Calculated properties

compound  system  functional  remark  result
Br adsorbed on clean Si(111)-2×2 (adatom and rest-atom structure), 10.4 atoms/nm²  removal of one surface atom as SiBr4(g), cell area 1.53 nm²  rev-vdW-DF2//r2SCAN+rVV10  not checked against measurements; a rebuilt layer, which a real surface needn't reach; an upper bound  E_removal (easiest site found, any ligands from the surface) 0.44 eV
gaseous Ru(C6H6)  name: (benzene)ruthenium  binary-encounter-Bethe (BEB) theory on Hartree-Fock orbitals with an ωB97M-V threshold  not checked against measurements  total EI cross section (8 eV) 0.912 Å²; total EI cross section (10 eV) 2.15 Å²; total EI cross section (12 eV) 3.64 Å²
α-cristobalite SiO2(101) with 2.4 OSiMe3 and 2.4 OH per nm²  O atom (in a molecule with no bond to the surface; bonded to H and S; donating an H bond to O) of intact adsorbed MeSO3H, coverage 0.61 per nm²  r2SCAN ΔSCF on r2SCAN+rVV10 geometries  not checked against measurements; one of several forms of this termination  core-level O 1s binding-energy shift (relative to O bonded to H and S in gaseous MeSO3H) -1.80 eV; initial-state part of the O 1s shift (relative to O bonded to H and S in gaseous MeSO3H) -0.63 eV; final-state (screening) part of the O 1s shift (relative to O bonded to H and S in gaseous MeSO3H) -1.17 eV
aqueous oxidation of the Ge-H bond of GeH2(GeH3)-H (a cluster model of germanium) by peracetic acid with HF  extra explicit H2O: 3, etchant: 1 M and preassociated, oxidation: single-step  ωB97M-V/SMD//B3LYP-D4  this method missed its lab check; probably too high, as this functional overestimates saddles with a long O-O bond  Gibbs energy of activation Δ‡G from separate reactants (T = 25 °C, making Ge–O and H–O, breaking Ge–H and O–O, transferring 2 H) 131.2 kJ mol⁻¹
twofold-coordinated N with a dangling bond (bonded to two Si) near Si3N4/Al0.25Ga0.75N interfaces on polar Al0.25Ga0.75N faces  Si3N4/Al0.25Ga0.75N interface #2 (N-polar, (000-1)), 4.6 Å on the amorphous Si3N4 side  TASK  one site in one model; shallow levels aren't counted; the defect moves or rebonds away from this site  lowest-energy charge state with the Fermi level at the Al0.25Ga0.75N valence band edge 1 e; charge state with the lowest formation energy for EF at the CBM of Al0.25Ga0.75N -1 e
a C dangling bond (backed by three Si) near the interface of SiO2 on the polar faces of 4H-SiC (model 2)  0.8 Å into the 4H-SiC from interface 2, the C face, (000-1), of 4H-SiC against SiO2, total charge 0, reaction: C• + H2 → C-H + H  r2SCAN+rVV10  one path at one site in one model; the same calculation in HSE06 missed its lab check  activation energy for the reverse reaction, Ea,r 0.12 eV
excess oxygen atom in a-TaB2  in one cell, at the most stable site, with nearby atoms B 1.49, Ta 2.07, Ta 2.14, Ta 2.17 Å away, without zero-point energy  PBEsol on rescaled r2SCAN geometries  not checked against measurements; a most stable site has a host atom moved to another place, and a lower one may have been missed; a learned potential made the glass  dissolution energy per atom from gaseous triplet O2 at the most stable site -2.25 eV
CCHCHC on Si-terminated hexagonal MoSi2(10-11)  -  rev-vdW-DF2  -  q_Bader(ads) -3.25 e; adsorbate-induced work function change, one adsorbate per 1.07 nm² -0.49 eV; highest harmonic wavenumber of the adsorbate 3071 cm⁻¹
WCl5 on clean hexagonal La2O3(0001)  molecularly adsorbed at 0.83 per nm²  r2SCAN+rVV10  -  shortest Cl-La bond length between adsorbate and surface 3.13 Å; shortest W-O bond length between adsorbate and surface 1.82 Å; largest-magnitude change in W-Cl bond length on adsorption (signed) 0.231 Å
Si(001)/SiO2 system  Si dangling bond (backed by three Si, a centre of the Pb family) near the interface, 0.9 Å into the Si from interface 1, total charge 0, reaction: Si-Cl + H2O → Si-OH + HCl  DFT-HSE06  one path at one site in one model; not checked against measurements  initial-state energy EIS referenced to the isolated neutral passivated dangling bond and H2O(g) 0.04 eV
gaseous SiMe3(hfac)⁺  doublet, in loosely held pieces, cation of: (hexafluoroacetylacetonato)trimethylsilane  ωB97X-D3(BJ)  -  q_Hirshfeld(Si) 0.56 e; net Hirshfeld spin population at the Si site 0.05
elementary step SiH2Cl2* → SiH2Cl* + Cl* on the Co/Si-terminated CoSi(100) surface precovered by 1.3 iPr-amd nm⁻²  1.56 nm² cell, iPr-amd: N,N'-diisopropylacetamidinate  harmonic transition-state theory on RPBE//rev-vdW-DF2  it may split as it lands; the barrier may be too high, as the path starts above the reactants' lowest state  base-10 logarithm of the forward reaction rate constant in s⁻¹ at 200 °C 6.2; base-10 logarithm of the forward reaction rate constant in s⁻¹ at 300 °C 7.4; base-10 logarithm of the forward reaction rate constant in s⁻¹ at 400 °C 8.2